[ωB97X-D3(BJ)] gas-phase conversion of SiClI2CH3 to SiClI3 via protonolysis by HI with release of CH4: r(Si–I) for the bond formed in the first product = 2.40 Å, Mayer bond order of the new Si-I bond in the first product = 1.23, net atomic charge of Si in the first product by Hirshfeld partitioning = 0.20 e, H-C bond length in the second product (bond formed by the reaction) = 1.10 Å, H–C Mayer bond order in the second product (new bond) = 1.00
[ωB97X-D3(BJ)] gas-phase silyl-transfer TS leading from the reactants SiH2I2 and SiHCl3 to the products SiH2ISiCl3 and HI, singlet-state reaction: length of the Si-I bond being cleaved = 2.88 Å, Mayer bond order for the Si-I bond being cleaved = 0.54, length of the H-Si bond being cleaved = 1.73 Å, Mayer bond order for the H-Si bond being cleaved = 0.35, Si–Si bond-forming distance = 2.67 Å, MBO(Si–Si) for the bond being formed = 0.44